amorphous In-Ga oxide (In:Ga = 1:2), O atom (bonded to 2 In and 2 Ga; 3.10 Å from the defect) at an O vacancy holding one H (charge +1; as H on metal; the missing O was bonded to 2 In and 1 Ga; nearest metals Ga at 1.9 Å, In at 2.7 Å, Ga at 3.0 Å, Ga at 3.2 Å and In at 3.2 Å) / r²SCAN (remark: such values missed their lab check; a learned potential made the glass) / ¹⁷O C_Q 3.02 MHz / EFG asymmetry parameter η 0.31
the gas-phase dissociative ionization e⁻ + InCpCl2 → InCl2⁺ + Cp + 2 e⁻ / CCSD(T)//ωB97X-D3(BJ) (remark: not checked against measurements) / reaction threshold energy from thermochemistry at 0 K 10.40 eV
diamond cubic Si (Fd-3m), Y on Si's site, in the growth that favours it most, with chemical potentials relative to the elements of -1.94 eV for Y and 0 eV for Si / r2SCAN with HSE06 band edges (remark: not converged with the cell's size; not checked against measurements) / formation energy (charge +2, Fermi level at VBM) 4.20 eV
reaction Ti(CH3CH(CH3)O)3(CH3C(CH3)O)* → Ti(CH3CH(CH3)O)3* + CH3C(CH3)O* on Si/Ti-terminated C54-TiSi2(131) (axes a < b < c) / harmonic transition-state theory on optB88-vdW//rev-vdW-DF2 (remark: the same calculation in rev-vdW-DF2 missed its lab check on barriers) / log10(kf/s⁻¹) at 200 °C 4.7 / log10(kf/s⁻¹) at 300 °C 6.2 / log10(kf/s⁻¹) at 400 °C 7.3 / log10 of the reverse rate constant in s⁻¹ at 300 °C, per site at unit coverages -5.6
4H-silicon carbide, complex of a P dopant on a Si site and a Ti dopant on a Si site (PSi–TiSi), 4H polytype, charge 0, spin 1/2, on the quasi-cubic site of Si and the quasi-cubic site of Si, about C1 symmetry, nucleus: Si with 4 C at 1.84 to 1.91 Å, 3.02 Å from the atom with the most spin / r2SCAN on HSE06 geometries (remark: the isotropic part lacks core polarization) / ²⁹Si a_iso -37.4 MHz / silicon-29 dipolar hyperfine coupling constant (A∥ − A_iso)/2 -0.74 MHz
interstitial Mo in amorphous Hf2Si2O5N2, q = +2, ensemble mean over amorphous models, lowest-energy site in each / r²SCAN (remark: a learned potential made the glass) / electrons lost by Mo according to Bader charge analysis 1.51 e / net magnetic moment (spin) 3 μB
a-In-Zn-O (cation ratio In:Zn = 1:3), Zn atom (neighbours O at 1.86, 1.93, 2.01 and 2.48 Å; nearest metal Zn at 2.79 Å), defect-free, melt-quenched sample 7 / HSE06 ΔSCF on r2SCAN geometries (remark: not checked against measurements; a learned potential made the glass) / EB(Zn 2p) − ⟨EB(Zn 2p, defect-free film)⟩ 0.64 eV
the gas-phase dissociation Ta(CH2SiMe3)Cl4⁻ → TaCl4 + CH2SiMe3⁻ / ωB97M-V//ωB97X-D3(BJ) (remark: not checked against measurements) / 0 K dissociation energy 4.02 eV
β-gallium oxide, complex of a Ca dopant on a Ga site and a Si dopant on a Ga site (CaGa–SiGa), q = +1, S = 1/2, 4-fold and 6-fold coordinated Ga sites with mean O–Ga distances of 1.84 and 2.00 Å, approximate C1 symmetry / HSE / net spin magnetization summed over all Ca sites 0.00 electrons / net spin magnetization summed over all Ga sites -0.01 electrons / net spin magnetization summed over all O sites 1.02 electrons / net spin magnetization summed over all Si sites 0.00 electrons
bilayer of GaSe-type GaInS2 (S-In-Ga-S from the bottom) on HfSe2 with its upper layer shifted 5/12 of the cell's long diagonal from AbC CaaC stacking, sites lettered bottom to top, anions in capitals, strained to a common lattice, AbC AbbA at 1/3 / r2SCAN+rVV10 (remark: not checked against measurements) / energy relative to AbC AbbA stacking 9.90 meV per unit cell / vertical distance between the nearest atomic planes of adjacent layers 3.158 Å / potential step ΔV (upper minus lower vacuum) 383.7 mV
F-terminated m-HfO2(-111) (18.3 F nm⁻²), surface Hf atom (bonded to 4 F and 4 O; 2.2 Å below the adsorbate-free surface's top heavy atom) beside intact adsorbed HNMe2, surface coverage 0.76 nm⁻² / PBEsol ΔSCF on r2SCAN+rVV10 geometries (remark: its lab check passed, but had no case like this; the surface is metastable, as it has a lower form; its calibration, in a metal, may not carry over; a bond of the surface opens; less sure for a transition metal in a compound) / BE(Hf 4f7/2) relative to E_vac of the surface prior to adsorption (single-line experimental calibration) 24.22 eV
second transition state for cleavage of the Si–O bond in the SiO2 cluster model SiF3-OSi(OH)3 by HF2⁻ in water, 1 further explicit water, etchant at 1 mol/L, associative path; at this point: Si-F forms and H transfer / B3LYP-D4/C-PCM / r(Si–O_leaving) 1.687 Å / magnitude of the imaginary vibrational frequency 40 cm^-1 / silicon–fluorine separation along the forming bond 2.691 Å / entering group–reaction centre–leaving group angle 80 °